Computed values

Task: estimate the LAK on r2SCAN geometries result for the nearest metal to an H on metal at interstitial H (charge -1) in amorphous multicomponent oxide with In, Ga and Zn cations in a mole ratio of 2:1:1 (remark: such values missed their lab check, which had only other elements; a learned potential made the glass; some sites aren't minima in HSE06; some sites include a lasting rearrangement of the glass; most sites probably have a lower form).
Answer: mean absolute nuclear quadrupole coupling constant C_Q of indium-115 across 14 sites where that atom is indium 237 MHz, min abs(C_Q) for ¹¹⁵In over 14 sites where that atom is In 124 MHz, ¹¹⁵In nuclear quadrupole coupling constant C_Q (absolute value, maximum over 14 indium sites) 396 MHz, ¹¹⁵In C_Q magnitude std. dev. (1σ, 14 In sites) 82 MHz and average absolute quadrupolar coupling constant C_Q of In-115, 10 sites bonded to 5 O and 1 H 237 MHz